First-principles data

At the harmonic transition-state theory on rev-vdW-DF2 level, the reaction HI* → H* + I* on Mo(110) precovered with 2.3 (Cp) per nm² (1.75 nm² cell) (remark: this method missed its lab check on clean surfaces' barriers; any barrier to entering the layer is left out; the saddle is mainly another motion than the bond's breaking) shows a log10 of the reaction probability per collision from the gas (300 °C, if the layer doesn't block it) of 0.0.
According to harmonic transition-state theory on rev-vdW-DF2, the decomposition of surface-bound Ir(CH2CHCH2)(CO)3 to surface-bound Ir(CH2CCH2)(CO)3 and H on Ir(111) with 5.6 coadsorbed NH per nm² (1.61 nm² cell) (remark: this method missed its lab check on clean surfaces' barriers; the layer has a lower arrangement that the search missed; the layer rearranges into a higher form than its reference, and a lower one may exist; the search may have missed a lower arrangement of the layer; may be too fast, as any rise to the separated fragments isn't counted) has a log10 of the reaction probability per collision from the gas (300 °C, if the layer doesn't block it) of 0.0.
According to harmonic transition-state theory on RPBE//rev-vdW-DF2, O2(ads) → 2 O(ads) on the Ru(10-15) surface with a preadsorbed Me-amd coverage of 2.4 nm⁻² (1.69 nm² cell, Me-amd: N,N'-dimethylacetamidinate) (remark: any barrier to entering the layer is left out) has a log10 of the reaction probability per collision from the gas (300 °C, if the layer doesn't block it) of 0.0.
According to harmonic transition-state theory on RPBE//rev-vdW-DF2, Rh(hfac)(CO)2* → Rh(CF3C(O)CC(CF3)O)(CO)2* + H* on Rh(211) + 5.6 Al/nm² (1.78 nm² cell, hfac: hexafluoroacetylacetonate) (remark: the barrier may be too low, as DFT didn't follow the whole path; may be too fast, as any rise to the separated fragments isn't counted) has a log10 of the reaction probability per collision from the gas (300 °C) of -2.5.